First-principles data

LaAg9Zn3 [P-1], point defect Pb_Ag (10-fold site), 1 in 18 | LDA | electronic density of states near the Fermi level (within about 0.4 eV) 0.386 states/eV per atom
ZrRh3Zn2 [P-3m1] | HSE06 | electronic density of states near the Fermi level (within about 0.4 eV) 0.279 states/eV per atom